Computed values

| Formula | System | Method | Remark | Electronic contribution to the permittivity along a | ε∞ along b | Clamped-ion dielectric constant in the c direction |
|---|---|---|---|---|---|---|
| rutile cell of 8 TiO2 formula units in which 1 Al and 1 Ta occupy Ti sites | most stable structure found, P1 symmetry, (110) film epitaxially constrained to SnO2, axes referred to ideal rutile with a ≤ b | GGA-PBEsol | the same calculation in PBEsol on the r2SCAN+rVV10 structure missed its lab check; functionals give different space groups; for one orientation of the dopants | 6.19 | 6.22 | 6.43 |